Simulation summary

- In$_{2}$Ga$_{2}$Se$_{3}$S (Fmm2): LDA (remark: doubtful: it includes the strain energy of another functional's geometry) E$_{mix}$ (ref. InGaSe$_{2}$ and InGaS$_{2}$, both I4/mcm) 2.720 meV atom⁻¹